Simulation summary

compound; case; functional; remark; result
reaction [In(H2O)6]³⁺ + C4H5NO4²⁻ ⇌ [In(C4H5NO4)(H2O)4]⁺ + 2 H2O in aqueous solution; ligand, in any protonation state: iminodiacetate; r2SCAN-D4/SMD//B3LYP-D4 with no outer waters; "the same calculation in ωB97M-V/SMD missed its lab check; the method's mean absolute error on like measurements is 8.8 log units"; binding constant expressed as log10 K at 25 °C 29.1
[Ga(H2O)6]³⁺ + NH3 ⇌ [Ga(NH3)(H2O)5]³⁺ + H2O in water; -; r2SCAN-D4/SMD//B3LYP-D4 with no outer waters; "the same calculation in ωB97M-V/SMD missed its lab check; the method's mean absolute error on like measurements is 8.8 log units"; binding constant expressed as log10 K at 25 °C 7.8
the aqueous equilibrium [Zn(H2O)6]²⁺ + N2H4 ⇌ [Zn(N2H4)(H2O)5]²⁺ + H2O; ligand, in any protonation state: hydrazine; ωB97M-V/SMD//B3LYP-D4 with 12 explicit outer waters plus a DLPNO-CCSD(T) correction found without them; "the same calculation in ωB97M-V/SMD missed its lab check; the method's mean absolute error on like measurements is 2.3 log units"; binding constant expressed as log10 K at 25 °C 1.2
reaction [Ga(H2O)6]³⁺ + CH3O3S⁻ ⇌ [Ga(CH3O3S)(H2O)5]²⁺ + H2O in aqueous solution; ligand, in any protonation state: methanesulfonate; DLPNO-CCSD(T)/CBS//B3LYP-D4 plus ωB97M-V/SMD solvation with no outer waters; "the same calculation in ωB97M-V/SMD missed its lab check; the method's mean absolute error on like measurements is 9.5 log units"; binding constant expressed as log10 K at 25 °C 5.4
ligand exchange [Ga(C2H4NO2)(H2O)4]²⁺ + C2H4NO2⁻ ⇄ [Ga(C2H4NO2)2(H2O)2]⁺ + 2 H2O in aqueous medium; ligand, in any protonation state: glycinate; r2SCAN-D4/SMD//B3LYP-D4 with no outer waters; "the same calculation in ωB97M-V/SMD missed its lab check; the method's mean absolute error on like measurements is 8.8 log units"; binding constant expressed as log10 K at 25 °C 19.6
the aqueous equilibrium [TaF6]⁻ + F⁻ ⇌ [TaF7]²⁻; -; ωB97M-V/C-PCM//B3LYP-D4 with no outer waters; the same calculation in ωB97M-V/SMD missed its lab check; binding constant expressed as log10 K at 25 °C 7.7
aqueous equilibrium [In(H2O)6]³⁺ + C6H6NO6³⁻ ⇌ [In(C6H6NO6)(H2O)3] + 3 H2O; ligand, in any protonation state: nitrilotriacetate; ωB97M-V/SMD//B3LYP-D4 with no outer waters; "this method missed its lab check; the method's mean absolute error on like measurements is 8.1 log units"; "binding constant expressed as log10 K at 25 °C 43.6; standard Gibbs free energy change for the reaction at 25 °C -248.7 kJ mol⁻¹"
aqueous binding of C5H7NO4²⁻ to [Cu(H2O)6]²⁺ yielding [Cu(C5H7NO4)(H2O)3] + 3 H2O; ligand, in any protonation state: L-glutamate; ωB97M-V/SMD//B3LYP-D4 with no outer waters; "this method missed its lab check; the method's mean absolute error on like measurements is 8.1 log units"; "binding constant expressed as log10 K at 25 °C 22.9; standard Gibbs free energy change for the reaction at 25 °C -130.5 kJ mol⁻¹"
the aqueous equilibrium [RhCl(H2O)5]²⁺ + Cl⁻ ⇌ [RhCl2(H2O)4]⁺ + H2O; -; DLPNO-CCSD(T)/CBS//B3LYP-D4 plus ωB97M-V/SMD solvation with no outer waters; "the same calculation in ωB97M-V/SMD missed its lab check; the method's mean absolute error on like measurements is 9.5 log units"; binding constant expressed as log10 K at 25 °C 15.8
formation of [Co(C3H10N2)(H2O)4]²⁺ from [Co(H2O)6]²⁺ and C3H10N2 with release of 2 H2O in aqueous solution; ligand, in any protonation state: 1,3-diaminopropane; PBE0-D3(BJ)/SMD//B3LYP-D4 with 12 explicit outer waters; "the same calculation in ωB97M-V/SMD missed its lab check; the method's mean absolute error on like measurements is 2.2 log units"; binding constant expressed as log10 K at 25 °C 10.7
the aqueous equilibrium [Cu(H2O)4]⁺ + C2H4NO2⁻ ⇌ [Cu(C2H4NO2)(H2O)] + 3 H2O; ligand, in any protonation state: glycinate; ωB97M-V/SMD//B3LYP-D4 with 12 explicit outer waters; "this method missed its lab check; the method's mean absolute error on like measurements is 1.8 log units"; "binding constant expressed as log10 K at 25 °C 5.6; standard Gibbs free energy change for the reaction at 25 °C -31.9 kJ mol⁻¹"
[Zn(H2O)6]²⁺(aq) + NH3(aq) ⇌ [Zn(NH3)(H2O)5]²⁺(aq) + H2O; -; ωB97M-V/SMD//B3LYP-D4 with 12 explicit outer waters plus a DLPNO-CCSD(T) correction found without them; "the same calculation in ωB97M-V/SMD missed its lab check; the method's mean absolute error on like measurements is 2.3 log units"; binding constant expressed as log10 K at 25 °C 5.3
anation of aqueous [Co(H2O)6]²⁺ by Br⁻ yielding [CoBr(H2O)5]⁺ + H2O; -; ωB97M-V/C-PCM//B3LYP-D4 with no outer waters; the same calculation in ωB97M-V/SMD missed its lab check; binding constant expressed as log10 K at 25 °C 4.4
reaction [Fe(H2O)6]³⁺ + C3H5NO2S²⁻ ⇌ [Fe(C3H5NO2S)(H2O)3]⁺ + 3 H2O in aqueous solution; ligand, in any protonation state: L-cysteinate; ωB97M-V/SMD//B3LYP-D4 with 12 explicit outer waters; "this method missed its lab check; the method's mean absolute error on like measurements is 1.8 log units; a ligand is largely a radical, so the oxidation state is only formal"; "binding constant expressed as log10 K at 25 °C 16.4; standard Gibbs free energy change for the reaction at 25 °C -93.4 kJ mol⁻¹"
displacement of one H2O from [Pt(H2O)4]²⁺(aq) by CH2N5⁻(aq) to form [Pt(CH3N5)(OH)(H2O)2]⁺(aq); ligand, in any protonation state: 5-aminotetrazolate; r2SCAN-D4/SMD//B3LYP-D4 with no outer waters; "the same calculation in ωB97M-V/SMD missed its lab check; the method's mean absolute error on like measurements is 8.8 log units"; binding constant expressed as log10 K at 25 °C 25.6
the aqueous equilibrium [AuCl(H2O)] + Cl⁻ ⇌ [AuCl2]⁻ + H2O; -; ωB97M-V/SMD//B3LYP-D4 with 12 explicit outer waters plus a DLPNO-CCSD(T) correction found without them; "the same calculation in ωB97M-V/SMD missed its lab check; the method's mean absolute error on like measurements is 2.3 log units"; binding constant expressed as log10 K at 25 °C 7.4